Task: estimate the r²SCAN+rVV10 result for Hf3Te (P4/nmm).
Answer: volume per atom 24 Å3/atom